{"formula": "interstitial O near the a-Al2O3/a-SiO2 interface", "case": "2.6 Å into the amorphous Al2O3 from interface 1, bonded to 1 Al + 1 Si at charge +1, bonded to 1 Al + 1 Si at charge -2", "xc": "HSE06", "remark": "one site in one model; a metastable level; the glass itself may hold the carrier; the defect moves or rebonds away from this site; this method missed its lab check", "vertical charge transition level above the VBM of amorphous Al2O3 (charge +1 → 0) [eV]": 2.95, "relaxation energy after the vertical transition from charge +1 to 0 [eV]": 1.96, "vertical charge transition level above the VBM of amorphous Al2O3 (charge 0 → +1) [eV]": -0.21, "relaxation energy after the vertical transition from charge 0 to +1 [eV]": 1.20, "mass-weighted distortion ΔQ (+1/0) [amu^½ Å]": 3.9}